Cu2HgSiSe3S in Cm, (11-1) surface, ending in half a plane of Hg over S, from the bulk band edges by DFT-r2SCAN => ionization potential 4.90 eV
Fe0.75Co0.25Pt in P4/mmm, disordered solid solution by DFT-r2SCAN => mean nearest neighbour distances (Fe–Fe) 2.77 Å, mean nearest neighbour distances (Fe–Co) 2.66 Å, mean nearest neighbour distances (Fe–Pt) 2.68 Å, mean nearest neighbour distances (Co–Co) 2.77 Å, mean nearest neighbour distances (Co–Pt) 2.68 Å